Calculated properties

B3PW91 predicts that NaCdF3 (R3c) has a volume of 15 Å³ per atom. hybrid DFT (HSE06) gives ordered TiRhAs₀.₇₅P₀.₂₅ (Pm) a volume of 14 Å³ per atom. DFT (PBEsol) predicts that GeSb3 (R-3m) has a volume of 27 Å³ per atom. SCAN predicts that Au3 Rb1 S2 (C2/m) has a volume of 28 Å³ per atom. r²SCAN+rVV10 gives Mn1 P1 Pd1 (P4/nmm) (remark: doubtful) a volume of 15 Å³ per atom. vdW-DF2 predicts that CoNi4 (Immm) has a volume of 12 Å³ per atom. DFT (r2SCAN) predicts that Ca2 Rh3 Ti1 (R3̄m) ((112̄0) plane strained biaxially by +1.2%) has a volume of 19 Å³ per atom. N12 predicts that Al5NAs2P2 (R3m) has a volume of 19 Å³ per atom.